Computed values

transition-state theory on rev-vdW-DF2//r2SCAN+rVV10 gives the reaction CoCp(CO)2 → Co(C5H5)(CO)* + CO (neutral ligand's displacement) on α-cristobalite SiO2(101) surface with a single-silanol density of 4.9 nm⁻² (surface supercell of 1.63 nm²) (remark: not checked against measurements; the products lie above the transition state) a log k (base 10, s⁻¹) referenced to the adsorbed state, T = 300 °C of -2.8 and a log k (base 10, s⁻¹) referenced to the adsorbed state, T = 400 °C of -0.3.
transition-state theory on ωB97M-V//r2SCAN+rVV10 gives the reaction O-H* + SiH2Cl2 → O-SiH2Cl* + HCl (first ligand exchange) on OH/H-terminated Ge(100)-(2×1), one of each per dimer, with all OH groups on the same side of the dimer row (surface supercell of 1.28 nm²) (remark: r2SCAN+rVV10 missed its lab check on barriers) a log k (base 10, s⁻¹) referenced to the adsorbed state, T = 300 °C of 10.9 and a log k (base 10, s⁻¹) referenced to the adsorbed state, T = 400 °C of 11.2.
transition-state theory on rev-vdW-DF2//r2SCAN+rVV10 gives the reaction Pb (adatom) + Si (top layer) → Pb (top layer) + Si (adatom) (an adatom's exchange into the top layer) on clean strained-Si (001) surface (2×1, +1.5% in-plane strain) (surface supercell of 2.44 nm²) (remark: not checked against measurements; a bare dimer is flat rather than buckled in some state; a structure isn't fully relaxed; its electronic state is in doubt; on this stretched face a flat dimer may be lower) a log₁₀ of the first-order rate constant for barrier crossing at 400 °C, in s⁻¹ of 1.1, a log₁₀ of the first-order rate constant for barrier crossing at 600 °C, in s⁻¹ of 3.9, a log₁₀ of the first-order rate constant for barrier crossing at 800 °C, in s⁻¹ of 5.7 and a log₁₀ of the first-order rate constant for barrier crossing at 1000 °C, in s⁻¹ of 6.9.
transition-state theory on HSE06-D3(BJ)//r2SCAN+rVV10 with a ωB97M-V cluster correction predicts that the reaction I* + H* → HI(g) (recombinative desorption) at the two atoms of one dimer (Ge-I and Sn-H) on otherwise chlorine-covered germanium (001)-(2×1) surface (surface supercell of 2.56 nm²) (remark: r2SCAN+rVV10 missed its lab check on barriers; the products lie above the transition state) has a log₁₀ of the first-order rate constant for barrier crossing at 300 °C, in s⁻¹ of 0.0, a log₁₀ of the first-order rate constant for barrier crossing at 400 °C, in s⁻¹ of 1.9 and a log₁₀ of the first-order rate constant for barrier crossing at 500 °C, in s⁻¹ of 3.3.
transition-state theory on r2SCAN+rVV10 gives the reaction O-H* + O-Zr(NMe2)3* → (O)2Zr(NMe2)2* + HNMe2 (later ligand exchange; following O-H* + Zr(NMe2)4 → O-Zr(NMe2)3* + HNMe2; the grafted Zr is bonded to one O and two OH of the surface) on hydroxylated hexagonal La2O3(0001), with 10.0 OH per nm² (1.20 nm² cell) (remark: this method missed its lab check on barriers) a log₁₀ of the first-order rate constant for barrier crossing at 100 °C, in s⁻¹ of 10.2, a log₁₀ of the first-order rate constant for barrier crossing at 200 °C, in s⁻¹ of 10.7, a log₁₀ of the first-order rate constant for barrier crossing at 300 °C, in s⁻¹ of 11.1 and a log₁₀ of the first-order rate constant for barrier crossing at 400 °C, in s⁻¹ of 11.3.
transition-state theory on r2SCAN+rVV10 predicts that the reaction N-H* + N-Al(NH2)2* → (N)2Al(NH2)* + NH3 (condensation; following N-H* + AlMe3 → N-AlMe2* + CH4 and then N-AlMe2* + NH3 → N-AlMe(NH2)* + CH4 and then N-AlMe(NH2)* + NH3 → N-Al(NH2)2* + CH4; the grafted Al is bonded to one N and one NH2 of the surface) on (10-10) face of AlN with all outermost Al singly NH2-terminated and all outermost N singly H-terminated (simulation cell of area 0.93 nm²) (remark: not checked against measurements; may be largely strain; the products lie above the transition state) has a base-10 logarithm of the rate constant in s⁻¹ for crossing the activation barrier at 100 °C of 6.3, a base-10 logarithm of the rate constant in s⁻¹ for crossing the activation barrier at 200 °C of 7.7, a base-10 logarithm of the rate constant in s⁻¹ for crossing the activation barrier at 300 °C of 8.6 and a base-10 logarithm of the rate constant in s⁻¹ for crossing the activation barrier at 400 °C of 9.3.
transition-state theory on r2SCAN+rVV10 gives the reaction H* + H* → H2(g) (recombinative desorption) at two top atoms that face each other across a trough (Al-H and Sb-H) on otherwise clean (110)-oriented AlSb surface (surface supercell of 1.61 nm²) (remark: this method missed its lab check on barriers) a log₁₀ of the first-order rate constant for barrier crossing at 400 °C, in s⁻¹ of 8.6, a log₁₀ of the first-order rate constant for barrier crossing at 550 °C, in s⁻¹ of 9.4 and a log₁₀ of the first-order rate constant for barrier crossing at 700 °C, in s⁻¹ of 9.9.
transition-state theory on ωB97M-V//r2SCAN+rVV10 predicts that the reaction H2S → SH* + H* (dissociative adsorption) on bare rutile TiO2(110) (1.15 nm² cell) (remark: r2SCAN+rVV10 missed its lab check on barriers; sensitive to the slab's thickness) has a log k (base 10, s⁻¹) referenced to the adsorbed state, T = 100 °C of 9.2, a log k (base 10, s⁻¹) referenced to the adsorbed state, T = 200 °C of 9.8, a log k (base 10, s⁻¹) referenced to the adsorbed state, T = 300 °C of 10.2 and a log k (base 10, s⁻¹) referenced to the adsorbed state, T = 400 °C of 10.5.
transition-state theory on r2SCAN+rVV10 gives the reaction O-H* + SnCl2 → O-SnCl* + HCl (first ligand exchange) on hydroxylated rutile SnO2(110) with terminal OH at 4.7 nm⁻² and bridging OH at 4.7 nm⁻² (surface supercell of 1.29 nm²) (remark: this method missed its lab check on barriers; a lower path may exist; other bonds change too; sensitive to the slab's thickness; the products lie above the transition state) a log k (base 10, s⁻¹) referenced to the adsorbed state, T = 100 °C of 1.8, a log k (base 10, s⁻¹) referenced to the adsorbed state, T = 200 °C of 4.2, a log k (base 10, s⁻¹) referenced to the adsorbed state, T = 300 °C of 5.7 and a log k (base 10, s⁻¹) referenced to the adsorbed state, T = 400 °C of 6.8.
transition-state theory on HSE06-D3(BJ)//r2SCAN+rVV10 predicts that the reaction BH2* → BH* + H* (decomposition of an adsorbed fragment; the group's H moves to a surface Si atom that is three or more bonds from its site, and its B atom bonds to a surface Si atom that is two bonds from its site) at two neighbouring rebonded atoms at a step's foot (Si-BH2 and Si-H) on otherwise clean silicon (001) surface with (2×1) terraces separated by rebonded SB steps (surface supercell of 4.73 nm²) (remark: r2SCAN+rVV10 missed its lab check on barriers; a bare dimer is flat rather than buckled in some state; a spin crossing wasn't calculated; its electronic state is in doubt; the steps were kept buckled, though a level form with spins is lower in some methods; the surface rearranged as it relaxed) has a log₁₀ of the first-order rate constant for barrier crossing at 400 °C, in s⁻¹ of -1.1, a log₁₀ of the first-order rate constant for barrier crossing at 600 °C, in s⁻¹ of 2.2, a log₁₀ of the first-order rate constant for barrier crossing at 800 °C, in s⁻¹ of 4.3 and a log₁₀ of the first-order rate constant for barrier crossing at 1000 °C, in s⁻¹ of 5.8.
transition-state theory on RPBE//r2SCAN+rVV10 predicts that the reaction O-H* + O-AlH2(NEtMe2)* → (O)2AlH(NEtMe2)* + H2 (later ligand exchange; following O-H* + AlH3(NEtMe2) → O-AlH2(NEtMe2)* + H2; the grafted Al is bonded to one O and one OH of the surface) on hydroxylated α-Al2O3(0001), with 15.3 bridging OH per nm² (1.37 nm² cell) (remark: r2SCAN+rVV10 missed its lab check on barriers) has a base-10 logarithm of the rate constant in s⁻¹ for crossing the activation barrier at 100 °C of 5.2, a base-10 logarithm of the rate constant in s⁻¹ for crossing the activation barrier at 200 °C of 6.8, a base-10 logarithm of the rate constant in s⁻¹ for crossing the activation barrier at 300 °C of 7.9 and a base-10 logarithm of the rate constant in s⁻¹ for crossing the activation barrier at 400 °C of 8.7.
transition-state theory on RPBE//r2SCAN+rVV10 gives the reaction CH2* → CH* + H* (decomposition of an adsorbed fragment; the group's H moves to a surface Ge atom that is two bonds from its site) bridging the two atoms of one dimer (Ge and Ge) on otherwise clean Si(001)-2×1, with its top layer of Ge (2.36 nm² cell) (remark: r2SCAN+rVV10 missed its lab check on barriers) a base-10 logarithm of the rate constant in s⁻¹ for crossing the activation barrier at 400 °C of -5.1, a base-10 logarithm of the rate constant in s⁻¹ for crossing the activation barrier at 600 °C of -0.9, a base-10 logarithm of the rate constant in s⁻¹ for crossing the activation barrier at 800 °C of 1.8 and a base-10 logarithm of the rate constant in s⁻¹ for crossing the activation barrier at 1000 °C of 3.7.
transition-state theory on r2SCAN+rVV10 predicts that the reaction Ga(CH3)3(g) → Ga(CH3)2* + CH3* (dissociative adsorption; Ga(CH3)2 goes to the N atom and CH3 to the Ga atom) at two bonded surface atoms (bare Ga and bare N) on Sc-substituted bare GaN(10-10) (single Sc, nearest same-type top-layer site not bonded to the reaction site) (surface supercell of 1.32 nm²) (remark: this method missed its lab check on barriers) has a log k (base 10, s⁻¹) referenced to the adsorbed state, T = 700 °C of 11.9, a log k (base 10, s⁻¹) referenced to the adsorbed state, T = 900 °C of 12.0 and a log k (base 10, s⁻¹) referenced to the adsorbed state, T = 1100 °C of 12.1.
transition-state theory on r2SCAN+rVV10 gives the reaction AsH2* + H* → AsH* + H2(g) (elimination from an adsorbed fragment; the group's H leaves with the other site's H) at two bonded surface atoms (Ga-AsH2 and Sb-H) on otherwise clean GaSb(110) (1.58 nm² cell) (remark: not checked against measurements) a log₁₀ of the first-order rate constant for barrier crossing at 400 °C, in s⁻¹ of 2.1, a log₁₀ of the first-order rate constant for barrier crossing at 550 °C, in s⁻¹ of 3.9 and a log₁₀ of the first-order rate constant for barrier crossing at 700 °C, in s⁻¹ of 5.2.
transition-state theory on rev-vdW-DF2//r2SCAN+rVV10 predicts that the reaction O-H* + TiCl4 → O-TiCl3* + HCl (first ligand exchange) on TiN(111) with a complete O monolayer in place of the next N and H on 33% of the O sites (surface supercell of 0.93 nm²) (remark: r2SCAN+rVV10 missed its lab check on barriers; a structure isn't fully relaxed) has a log k (base 10, s⁻¹) referenced to the adsorbed state, T = 400 °C of 10.6.
transition-state theory on HSE06-D3(BJ)//r2SCAN+rVV10 predicts that the reaction C2H5* + H* → C2H6(g) (recombinative desorption) at two top atoms that face each other across a trough (Ga-C2H5 and As-H) on otherwise clean (110)-oriented GaAs surface (surface supercell of 1.35 nm²) (remark: r2SCAN+rVV10 missed its lab check on barriers) has a log₁₀ of the first-order rate constant for barrier crossing at 400 °C, in s⁻¹ of 4.9, a log₁₀ of the first-order rate constant for barrier crossing at 550 °C, in s⁻¹ of 6.3 and a log₁₀ of the first-order rate constant for barrier crossing at 700 °C, in s⁻¹ of 7.3.
transition-state theory on HSE06-D3(BJ)//r2SCAN+rVV10 with a ωB97M-V cluster correction gives the reaction N-H* + Ti(OEt)4 → N-Ti(OEt)3* + EtOH (first ligand exchange) on β-Si3N4(0001) with NH2 at 6.0 × 10¹⁴ cm⁻² and NH at 6.0 × 10¹⁴ cm⁻² (simulation cell of area 1.50 nm²) (remark: r2SCAN+rVV10 missed its lab check on barriers; the products lie above the transition state) a decadic logarithm of the unimolecular rate constant (s⁻¹) for reaction of the adsorbed complex at 100 °C of 3.8, a decadic logarithm of the unimolecular rate constant (s⁻¹) for reaction of the adsorbed complex at 200 °C of 5.7, a decadic logarithm of the unimolecular rate constant (s⁻¹) for reaction of the adsorbed complex at 300 °C of 7.0 and a decadic logarithm of the unimolecular rate constant (s⁻¹) for reaction of the adsorbed complex at 400 °C of 7.9.
transition-state theory on HSE06-D3(BJ)//r2SCAN+rVV10 predicts that the reaction O-H* + AlMe3 → O-AlMe2* + CH4 (first ligand exchange) on wurtzite ZnO(10-10), hydroxylated with 3.0 nm⁻² terminal OH, 3.0 nm⁻² bridging OH and 3.0 nm⁻² H2O (surface supercell of 1.34 nm²) (remark: r2SCAN+rVV10 missed its lab check on barriers) has a log k (base 10, s⁻¹) referenced to the adsorbed state, T = 100 °C of 6.3, a log k (base 10, s⁻¹) referenced to the adsorbed state, T = 200 °C of 7.8, a log k (base 10, s⁻¹) referenced to the adsorbed state, T = 300 °C of 8.8 and a log k (base 10, s⁻¹) referenced to the adsorbed state, T = 400 °C of 9.4.
transition-state theory on HSE06-D3(BJ)//r2SCAN+rVV10 gives the ligand transfer F* + AlCl3 → Cl* + AlFCl2, which hands Cl to a top La atom (originally bonded to 9 F) on LaF3(0001) surface (cell area 1.33 nm²) (remark: r2SCAN+rVV10 missed its lab check on barriers; a higher saddle may lie on the way; a lower path may exist; the products lie above the transition state) a common logarithm of the elementary-step rate constant in s⁻¹ at 150 °C, referenced to the adsorbed state of 1.6, a common logarithm of the elementary-step rate constant in s⁻¹ at 250 °C, referenced to the adsorbed state of 3.6 and a common logarithm of the elementary-step rate constant in s⁻¹ at 350 °C, referenced to the adsorbed state of 4.9.
transition-state theory on rev-vdW-DF2//r2SCAN+rVV10 gives the reaction GaCH3(g) + NH2* → NH(GaH(CH3))* (insertion in a surface bond) at a surface In atom on otherwise hydrogen-covered InN(0001) surface (H on 3 of every 4 surface atoms, including a neighbouring In, 1.30 nm² slab cell) (remark: not checked against measurements; its electronic state is in doubt; the path was followed in a higher electronic state; the surface has already gained unpaired spins; the surface rearranged as it relaxed) a log k (base 10, s⁻¹) referenced to the adsorbed state, T = 400 °C of 3.6, a log k (base 10, s⁻¹) referenced to the adsorbed state, T = 550 °C of 5.5 and a log k (base 10, s⁻¹) referenced to the adsorbed state, T = 700 °C of 6.8.
transition-state theory on rev-vdW-DF2//r2SCAN+rVV10 predicts that the reaction O-H* + NbF5 → O-NbF4* + HF (first ligand exchange) on hydroxylated m-HfO2(-111) (2.3 terminal OH nm⁻², 2.3 bridging OH nm⁻²) (simulation cell of area 1.31 nm²) (remark: r2SCAN+rVV10 missed its lab check on barriers; other bonds change too; the products lie above the transition state) has a decadic logarithm of the unimolecular rate constant (s⁻¹) for reaction of the adsorbed complex at 100 °C of 0.7, a decadic logarithm of the unimolecular rate constant (s⁻¹) for reaction of the adsorbed complex at 200 °C of 3.3, a decadic logarithm of the unimolecular rate constant (s⁻¹) for reaction of the adsorbed complex at 300 °C of 5.0 and a decadic logarithm of the unimolecular rate constant (s⁻¹) for reaction of the adsorbed complex at 400 °C of 6.1.
transition-state theory on r2SCAN+rVV10 gives the ligand transfer F* + Hhfac → hfac* + HF, which hands hfac to a top Al atom (originally bonded to 5 F) on α-AlF3, (11-20) surface (cell area 1.39 nm²) (remark: this method missed its lab check on barriers) a common logarithm of the elementary-step rate constant in s⁻¹ at 150 °C, referenced to the adsorbed state of -2.0, a common logarithm of the elementary-step rate constant in s⁻¹ at 250 °C, referenced to the adsorbed state of 1.0 and a common logarithm of the elementary-step rate constant in s⁻¹ at 350 °C, referenced to the adsorbed state of 3.1.
transition-state theory on RPBE//r2SCAN+rVV10 gives the reaction AlMe2* → AlMe* + Me* (further dissociation; following AlMe3 → AlMe2* + Me*; the grafted Al is bonded to three Pt of the surface) on clean Pt(111) (surface supercell of 1.07 nm²) (remark: not checked against measurements; a ligand had already left the adsorbed group, unlike in the equation; its electronic state is in doubt; the starting fragment isn't quite the equation's; the starting surface has a lower form) a log10[k(100 °C)/s⁻¹], starting from the first state of the path of -13.2, a log10[k(200 °C)/s⁻¹], starting from the first state of the path of -7.9, a log10[k(300 °C)/s⁻¹], starting from the first state of the path of -4.5 and a log10[k(400 °C)/s⁻¹], starting from the first state of the path of -2.0.
transition-state theory on rev-vdW-DF2//r2SCAN+rVV10 gives the etch step *Ga + *OH + HCl(g) + H2O(g) → *Ga-Cl + H2O(g) + H2O(g) (HCl turning OH into H2O, with H2O as the proton's relay) on GaN(0001), with OH on three in four of the top Ga atoms and H2O on the rest (1.05 nm² cell) (remark: not checked against measurements; a barrierless path may exist; the polar slab has an unscreened field; the products lie above the transition state; the saddle may be that of another motion; the surface is metastable, as it has a lower form) a log10(k/s⁻¹) from an intermediate at 25 °C of 2.6, a log10(k/s⁻¹) from an intermediate at 250 °C of 7.2 and a log10(k/s⁻¹) from an intermediate at 600 °C of 9.6.
transition-state theory on r2SCAN+rVV10 gives the etch step (*NH)2(*O)Si(OH) + HF(g) + H2O(g) → (*NH)(*O)SiF(OH) + *NH2 + H2O(g) (HF breaking the Si-N back bond, with H2O as the proton's relay) on amorphous Si2N2O with surface concentrations [NH2] = 1.7 nm⁻², [OH] = 3.4 nm⁻² and [NH] = 3.4 nm⁻² (Si site, starting coordination 2 O (1.62, 1.66 Å) + 2 N (1.70, 1.73 Å), rupture of the 1.73 Å bond, lateral cell area 1.18 nm²) (remark: this method missed its lab check on barriers; a higher saddle may lie on the way; its edge-sharing tetrahedra may be unusually reactive; one patch of a glass that a learned potential made; one site of one small amorphous model; the surface is metastable, as it has a lower form) a decadic logarithm of the barrier-crossing rate constant in s⁻¹ from the adsorbed state at 25 °C of -10.3, a decadic logarithm of the barrier-crossing rate constant in s⁻¹ from the adsorbed state at 250 °C of -1.4 and a decadic logarithm of the barrier-crossing rate constant in s⁻¹ from the adsorbed state at 600 °C of 3.3.
transition-state theory on r2SCAN+rVV10 predicts that the ligand transfer F* + SiI(CH3)3 → I* + SiF(CH3)3, which hands I to a top Li atom (originally bonded to 5 F) on LiF(100) (1.18 nm² cell) (remark: this method missed its lab check on barriers; the products lie above the transition state) has a common logarithm of the elementary-step rate constant in s⁻¹ at 150 °C, referenced to the adsorbed state of -3.2, a common logarithm of the elementary-step rate constant in s⁻¹ at 250 °C, referenced to the adsorbed state of -0.2 and a common logarithm of the elementary-step rate constant in s⁻¹ at 350 °C, referenced to the adsorbed state of 1.9.